Crystal; System; Theory; Hf-O Wiberg bond order (bond to the leaving group); Intrinsic atomic orbital (IAO) charge on the Hf center [e]; Leaving-oxygen IAO charge [e]
the second transition state in the aqueous cleavage of the Hf-O bond of Hf(OH)F2-OHf(OH)3 (a cluster model of HfO2) by H3PO4; "3 further explicit waters, etchant at 1 mol/L, a path on which the metal first binds the new group; at this point: H transfer"; ωB97M-V/SMD//B3LYP-D4; 0.32; 1.90; -0.73